Simulation summary

When the reaction Al(CH3)3Cl* → Al(CH3)3* + Cl* on W(110) is calculated with optB88-vdW//rev-vdW-DF2 (remark: the same calculation in rev-vdW-DF2 missed its lab check; a bond is so stretched that an adsorbate may be little more than its pieces; only an estimate, as no saddle converged; further bonds break past the saddle), the activation barrier from the adsorbed reactant is 0.23 eV.
When a C atom (in C5H15N2Si; bonded to 3 H and N; one of 4 alike) of the adsorbed product of the step O-H* + SiMe2(NMe2)2 → O-SiMe(NMe2)2* + CH4 on a-SiO₂ functionalized with OH at 4.1 groups/nm² (coverage 0.69 per nm²) is calculated with r2SCAN ΔSCF on r2SCAN+rVV10 geometries (remark: not checked against measurements; one small patch, and a learned potential made the glass; the surface is metastable, as it has a lower form; the product may have lower forms), the core-level C 1s binding-energy shift (relative to C bonded to 3 H and N in gaseous SiMe2(NMe2)2) is -0.09 eV.
When the Hf-F pair (Hf(Al)–F(O)) in α-alumina [R-3c] (charge -1, spin 1/2, about C1 symmetry, nucleus: Hf with 5 O at 2.05 to 2.37 Å and 1 F at 2.11 Å, part of the defect and with the most spin) is calculated with hybrid DFT (HSE06), the net spin on the atom (in its Voronoi cell) is 0.508 electrons, the net s spin on the atom (in its PAW sphere) is 0.004 electrons, the net p spin on the atom (in its PAW sphere) is 0.010 electrons and the net d spin on the atom (in its PAW sphere) is 0.422 electrons.
When the Sn-Fe pair (Sn(Ga)–Fe(Ga)) in wurtzite gallium nitride [P6₃mc] (charge 0, spin 2, about Cs symmetry, nucleus: Ga with 4 N at 1.91 to 1.98 Å, 3.27 Å from the atom with the most spin, mean of 2 alike) is calculated with DD-PBE0 on HSE06 geometries (remark: the isotropic part lacks core polarization), the isotropic ⁶⁹Ga hyperfine coupling a is 7.99 MHz and the axial ⁶⁹Ga hyperfine coupling b (A∥ = a + 2b) is 0.63 MHz.
We ran one-shot HSE06 on r2SCAN+rVV10 orbitals and geometries on a free-standing (101) film of 8 cation layers cut from monoclinic (P21/c) Hf0.5Zr0.5O2 (Hf and Zr in alternate planes, with 2 H2O taken up on each face per 41 Å² cell) (remark: this method missed its lab check; sensitive to the arrangement of H; the k-mesh can miss a band edge) and found that its ionisation energy (from the bulk band edge, mean of both faces) is 7.84 eV.
When CoSi₂-on-CoSi₂(111) thermal ALD (Si-terminated starting surface, Co(CO)₃(NO) pulse then SiH₂I₂ pulse) (doses: 10 Pa for 2 s then 100 Pa for 10 s, with 5 s purges) is calculated with a mean-field microkinetic model on rev-vdW-DF2 (worse than guessing on published processes) (remark: this model missed its lab check; the model has no sink for the precursor's carbon, so any that stays limits growth; saturation is unsure, as dense layers rebuild the surface; no growth of CoSi2, with solid Si3N4 favoured; that may be false, as this functional puts deposition too far uphill; not yet steady), the net Co growth per cycle (300 °C) is 0.020 atoms/nm², the net Si growth per cycle (300 °C) is 0.040 atoms/nm² and the net Si growth per cycle (400 °C) is 0.033 atoms/nm².
We ran r2SCAN + T-matrix and Boltzmann transport on a Ni interstitial defect (Niᵢ) in zincite (zinc oxide) (charge +2, 2 unpaired electrons, no free-carrier scattering, 1e20 defects/cm³, averaged over directions) (remark: this method missed its lab check on dopants that give free carriers; the defect's scattering is probably a little low; leaves out scattering by the defect's spin or reorientation) and found that its reduction of the lattice thermal conductivity at 300 K is 40 % and its added thermal resistivity at 300 K is 14 m K/kW.
When an ordered monolayer of the phosphonic acid C4H11O3P (R-PO(OH)2 → RPO3* + H2, R = butyl) on bare Rh(111) (4.02 molecules per nm², 1 per cell) is calculated with r2SCAN+rVV10 on rev-vdW-DF2 geometries (remark: not checked against measurements), the reaction energy per molecule (from the uncoated surface and the gas, negative if favourable) is -1.32 eV and the work function of the uncoated surface is 5.25 eV.